Formula & Space group & Case & Functional & Remark & Result \\
\hline
kutnohorite CaMn(CO$_3$)$_2$ & - & (0001) face, terminated by a half-occupied layer of Mn over CO$_3$, from the bulk band edges & r2SCAN+U & - & electron affinity 0.79 eV \\
Ba$_5$Sb$_3$F & #140 & F diffusion via vacancies, ion charge: -1, path: the easiest that leads in all three directions & r2SCAN+rVV10 on a learned potential's paths & - & E$_m$ (3D) 2.87 eV \\
Os$_2$Si$_3$ & #60 & N$_{Si}$ center, Wyckoff 8d, x = 0.13, y = 0.4, z = 0.4, optimal growth conditions for forming this defect & r2SCAN with HSE06 band edges & further charges may be stable & defect formation energy at mid-gap 4.74 eV \\
Ag$_2$CdSnSe$_3$S & #8 & F$_{S}$ center, at the allowed chemical potentials that minimize its formation energy & r2SCAN+rVV10 with HSE06 band edges & - & defect formation energy at mid-gap 1.14 eV \\
zinc-blende InP & - & Se$_{P}$-H$_{i}$ complex & HSE06 & shallow levels aren't counted & highest stable q 2 e; most negative stable charge state 0 e \\
ordered Mg$_{0.25}$Zn$_{0.75}$S & #6 & v$_{Zn}^{×}$ center, 1a position, fractional coordinates 0.5, 0, 0.66, zinc-rich environment & r²SCAN & - & defect formation enthalpy ΔH$_f$ 4.74 eV \\
Hg2CdSeS2 & Cmc21 & (110) surface, ending in Hg2S2 over HgCdSeS, from the bulk band edges & HSE06 & - & electron affinity 4.72 eV \\
scheelite GdNbO$_4$ & - & (101) face, terminated by GdO over O, from the bulk band edges & r²SCAN & - & electron affinity 1.40 eV \\